Computed values

Crystal; Space group; Theory; Theoretical bandgap [eV]
TiSbCO₅; Cmce, #64; r²SCAN+U+rVV10; 1.64